Computed values

CsRbAg2F6 (I422) by AM05 (remark: doubtful: it includes the strain energy of another functional's geometry) => energy of mixing from CsAgF3 and RbAgF3 in the I4/mcm structure 1.900 meV/atom